Q: What does collision theory for hard spheres 5 Å across give for the gas-phase reaction Hf(CH3CH2NCH3)4 + SiH3OH → Hf(CH3CH2NCH3)3(OSiH3) + CH3CH2NHCH3 (second reactant: a molecular model of a lone silanol, in its smallest model; surface modeled: silica) (remark: not checked against measurements; no saddle was found, and the real rate may be far lower)?
A: The log10 of an upper limit on the rate constant (cm³ molecule⁻¹ s⁻¹) at 100 °C in the high-pressure limit is -9.5, the log10 of an upper limit on the rate constant (cm³ molecule⁻¹ s⁻¹) at 200 °C in the high-pressure limit is -9.4, the log10 of an upper limit on the rate constant (cm³ molecule⁻¹ s⁻¹) at 300 °C in the high-pressure limit is -9.4 and the log10 of an upper limit on the rate constant (cm³ molecule⁻¹ s⁻¹) at 400 °C in the high-pressure limit is -9.3.

Q: What does DFT-r2SCAN give for an O atom (neighbours Ga at 1.87 Å (which has 3 O), Ga at 1.88 Å (4 O), Ga at 1.89 Å (4 O); 3.4 Å from the defect) at an O vacancy holding one H (charge 0; as H on metal; the missing O was bonded to 3 Ga; nearest metals Ga at 1.7 Å, Ga at 1.9 Å, Ga at 2.5 Å, Ga at 3.3 Å and Ga at 3.3 Å) in Ga2O3 (amorphous) (remark: not checked against measurements; a learned potential made the glass; this form is never the stable one in HSE06)?
A: The isotropic hyperfine interaction constant of the ¹⁷O nucleus is -85.0 MHz, the smallest-magnitude ¹⁷O A-tensor principal component is -74.0 MHz, the intermediate-magnitude principal component of the oxygen-17 hyperfine interaction is -74.0 MHz and the largest-magnitude principal component of the oxygen-17 hyperfine interaction is -107 MHz.

Task: estimate the LAK on r2SCAN geometries result for an In atom (bonded to 6 O; 3.67 Å from the defect) at an O vacancy holding one H (charge +1; as H on metal; the missing O was bonded to 3 In and 1 Zn; nearest metals In at 2.1 Å, In at 2.3 Å, Zn at 2.4 Å, In at 2.7 Å and Zn at 3.1 Å) in amorphous In-Ga-Zn oxide (In:Ga:Zn = 4:2:3) (remark: such values missed their lab check, which had only other elements; a learned potential made the glass).
Answer: ¹¹⁵In nuclear quadrupole coupling constant (C_Q) -117 MHz

Q: What does r2SCAN with a full core hole give for an O atom (neighbours Zn at 1.84 Å (which has 3 O), Ga at 1.86 Å (4 O), Zn at 1.90 Å (4 O); 3.05 Å from the defect) at an O vacancy (charge +2; the missing O was bonded to 2 Ga and 1 Zn; nearest metals Zn at 2.8 Å, Ga at 3.0 Å, Ga at 3.1 Å, Ga at 3.1 Å and Zn at 3.1 Å) in low-density amorphous structure of InGaZnO4 at 5.24 grams per cubic centimetre (remark: such values missed their lab check; a learned potential made the glass; includes a lasting rearrangement of the glass)?
A: The change in oxygen K-edge X-ray absorption onset energy from that of the same atom without the defect is 0.01 eV and the ΔE_centroid (O K-edge XAS, relative to the same atom without the defect) is 0.04 eV.